Q: What does SevenNet-l3i5 (machine-learned potential) give for KRbU2O6 in Fm-3m, no. 225?
A: The E_f is -2.90 eV atom⁻¹.

Q: What does AM05 give for In3AlGaP5 in Pm (remark: doubtful: it includes the strain energy of another functional's geometry)?
A: The E_f is -0.27 eV atom⁻¹.

Q: What does r²SCAN+D3(BJ) give for Ru at the In position (Ru_In) in chalcopyrite CuInS2 (1 in 8)?
A: The ΔE_sub is 2.13 eV.

Task: estimate the PBEsol result for Co4ZnGa3 in R-3m.
Answer: lowest optical phonon frequency at Γ (imaginary shown as negative) 130.2 1/cm

Q: What does HISS give for a (10-10)-oriented slab of Na3Ba3As2Bi (about 7 Å thick (on the ordered crystal's own axes))?
A: The computed Eg is 0.66 eV.

Task: estimate the r²SCAN+SOC result for the (100) surface of TiAg4 in I4/m (6.4 Å film).
Answer: workfunction 4.35 eV

Task: estimate the N12 result for Se at the As position (Se_As) in Cu3AsS4 in I-42m, no. 121 (1 in 4).
Answer: electronic density of states near the Fermi level (within about 0.4 eV) 0.331 states/eV per atom

Q: What does mBEEF give for a (100)-oriented slab of YInGaN3 (about 11 Å thick (on the ordered crystal's own axes), with Sb for the outermost N)?
A: The ionization energy is 4.49 eV.

Q: What does r2SCAN give for a TlCl(110) slab in Fm-3m, no. 225 (11.2 Å film)?
A: The E_vac − E_CBM is 3.07 eV.

Task: estimate the LAK result for Al2MoO6 in P42/mnm.
Answer: computed smallest valence-to-conduction band gap at the same k-point 1.454 eV

Task: estimate the PBEsol+DMFT result for Sc2Co3CuAu3 in Cm, no. 8.
Answer: largest screened d-shell local moment in the paramagnetic phase 0.795 μB, maximum instantaneous local moment of a d shell 1.566 μB and quasiparticle mass renormalisation 2.321

Task: estimate the HSE06 result for NiAg2Cu5 in Cm, no. 8.
Answer: electronic density of states near the Fermi level (within about 0.4 eV) 0.296 states/eV per atom

Q: What does LAK give for NbPb2 in Fddd, no. 70?
A: The electronic density of states near the Fermi level (within about 0.4 eV) is 0.517 states/eV per atom.

Q: What does rev-vdW-DF2 give for a neutral Y antisite on the Pt site (Y_Pt) in YRhPt in Imma, no. 74 (36-atom cell)?
A: The electronic density of states near the Fermi level (within about 0.4 eV) is 0.730 states/eV per atom.

Task: estimate the vdW-DF3-opt1 result for LiNbOsSn in F-43m, no. 216 (remark: doubtful: it includes the strain energy of another functional's geometry).
Answer: E_f -0.31 eV atom⁻¹

Q: What does HISS give for Zr3Ta3Si2Ge in P-62m, no. 189?
A: The V/N is 17.9 A^3/atom.